{"formula": "vacancy on the Si site near the SiO2-on-4H-SiC(1-100) interface", "case": "1.0 Å deep in the 4H-SiC at interface 1, bonded to 3 C atoms and 1 O atoms", "xc": "HSE06", "remark": "one site in one model; the defect moves or rebonds away from this site; includes a wider rearrangement of the stack; not converged with the cell's size; this method missed its lab check", "vertical level above valence band of 4H-SiC (charge +3 to +2) [eV]": 0.71, "relaxation energy after the vertical transition (charge +3 to +2) [eV]": 0.68, "mass-weighted displacement ΔQ between the charge states (+3/+2) [amu^½ Å]": 1.7}